Q: What does r2SCAN+rVV10 give for CsLa2I4Br (space group I4/mcm, No. 140) (without spin polarization)?
A: The V/N is 38.1 Å3/atom.

Q: What does r2SCAN meta-GGA give for CsCuF3 (space group Cmcm) (remark: the magnetic order is undecided)?
A: The largest local moment is 0.77 μ_B, the μ0M is 0.13 T and the magnetic energy difference ΔE = E_other − EFM (lowest-energy other order) is 0.0 meV per magnetic atom.

Task: estimate the the learned potential PET-OMATPES, at its own relaxed structure and not DFT's result for BaMnAs2 (space group Cmcm).
Answer: equilibrium volume predicted by a machine-learned interatomic potential 26.21 Å3/atom, E_f (MLIP energies, MLIP-relaxed geometries) -0.928 eV atom⁻¹ and energy relative to competing phases from a machine-learning potential at its own optimized geometries 23 meV per atom

Q: What does r2SCAN+rVV10 give for KAlTe2 (space group I4/mcm)?
A: The K0 is 24 GPa.

Q: What does r2SCAN meta-GGA give for Y7ScO12 (space group R-3, No. 148)?
A: The density ρ is 4.92 g cm⁻³, the E_hull (compound itself excluded from the hull) is 3 meV per atom and the E_coh per atom is 7.22 eV atom⁻¹.

Q: What does r2SCAN+rVV10 give for Cs2VCl4F2 (space group C2/m, No. 12)?
A: The V/N is 27.4 Å3/atom.

Q: What does r2SCANh give for BaCuSeF (space group P4/nmm, No. 129)?
A: The V/N is 20.4 Å3/atom.

Q: What does r2SCAN meta-GGA give for LaGa2 (space group P6/mmm, No. 191)?
A: The K0 is 73 GPa.